According to r2SCAN, a Zn atom (with a share of the trapped electrons; neighbours O at 2.00, 2.11 and 2.12 Å; nearest metal Zn at 2.53 Å; 1.54 Å from the defect) at an O vacancy holding one H (charge -1; as H on metal; the missing O was bonded to 3 In and 1 Zn; nearest metals Zn at 1.5 Å, Zn at 1.7 Å, Zn at 1.8 Å, Zn at 2.4 Å and Zn at 3.2 Å) in InGaZnO$_4$ (amorphous) (remark: such values missed their lab check; a learned potential made the glass; metals trap two of the electrons, and in HSE06 such forms are almost never as stable as charge +1; includes a lasting rearrangement of the glass) has a ⁶⁷Zn C_Q of -13.9 MHz and an asymmetry parameter η of the electric field gradient tensor of 0.54.